Calculated properties

According to ab initio molecular dynamics (r2SCAN, at a learned potential's melting point), Sr$_{2}$Mg$_{12}$Pb$_{7}$ in P$\bar{3}$ (remark: with its light atoms made heavier) has an AIMD mean atomic diffusivity in the liquid at the calculated T$_{m}$ of 2.4 10⁻⁵ cm²/s.